{"compound": "NdAuSb", "space_group": "P63/mmc", "system": "(0001) surface, ending in half a plane of Nd over Sb", "method": "DFT (r2SCAN)", "outer atoms move out from slab middle (Nd) [Å]": -0.46}
{"compound": "D019 Fe3Ga", "system": "(10-11) facet, terminated by 2 Fe over FeGa", "method": "DFT (r2SCAN)", "outer atoms move out from slab middle (Fe) [Å]": -0.18}
{"compound": "plutonium monosulfide", "space_group": "R-3m", "system": "(01-12) facet, terminated by PuS over PuS", "method": "DFT (r2SCAN)", "outer atoms move out from slab middle (Pu) [Å]": -0.12, "outer atoms move out from slab middle (S) [Å]": 0.12}
{"compound": "Ni5Pt2", "space_group": "C2/m", "system": "(001) facet, terminated by half a layer of Ni over Pt", "method": "DFT (r2SCAN)", "outer atoms move out from slab middle (Ni) [Å]": -0.29}